Computed values

Task: estimate the GGA-PBE result for a neutral In-on-Sb antisite in zinc-blende InSb in F-43m (32-atom cell).
Answer: mean outward shift of the defect site's first shell of neighbours -0.039 Å and largest shift of a host atom 0.039 Å

Q: What does GGA-PBEsol give for an ordered Hf0.5Ti0.5O2(010) slab in #7 (15.0 Å thick)?
A: The calculated smallest direct gap is 2.862 eV.

Task: estimate the r2SCAN meta-GGA result for ordered Cs0.25Rb0.25K0.5NbO3 in #139.
Answer: volume 13.2 Å³/atom

Q: What does HSE06@PBE give for an anatase-type zirconium oxide(001) slab in #141 (13.3 Å thick)?
A: The ionization energy is 7.14 eV.

Task: estimate the GGA-PBEsol result for a Co2Mn(0001) slab in #164 (5.9 Å thick) (remark: doubtful).
Answer: mean distance to the nearest neighbour 2.362 Å, distance between the film's outermost nuclei 3.814 Å and shortest distance between two atoms 2.362 Å

Q: What does GGA-PBE give for Ru_Ni (site 1 of 2) in Ni3CoSi8 in #65 (1 of 6 replaced)?
A: The density of states within about 0.4 eV of the Fermi level is 0.220 states/eV per atom.

Q: What does r2SCAN meta-GGA give for ordered Mg0.3Cd0.5Zn0.2S0.6Se0.4 in #1?
A: The hole mass (harmonic mean over directions) is 0.704 m_e and the energy of mixing from Cd4ZnS3Se2 and Mg4ZnS3Se2 in the Imm2 structure is -2.047 meV/atom.

Q: What does GGA-PBE give for the (11-20) surface of Al2AsBi in P3m1 (6.4 Å film)?
A: The calculated band gap is 0.26 eV.

Q: What does GGA-PBE give for W2Ti3Si3 in #193?
A: The formation energy is -0.57 eV/atom.

Q: What does GGA-PBEsol give for a layered MoLiO2(11-20) slab in #166 (6.9 Å thick)?
A: The work function is 3.54 eV.

Task: estimate the GGA-PBEsol result for neutral V_N (site 1 of 3) in Nb2Ta2CN3 in #156 (32-atom cell, μ_i = μ_i(pure element)) (remark: doubtful: it includes the strain energy of another functional's geometry).
Answer: formation energy 3.24 eV

Task: estimate the r2SCAN meta-GGA result for the (11-20) surface of TlYS2 in R-3m (5.9 Å film).
Answer: calculated band gap 1.28 eV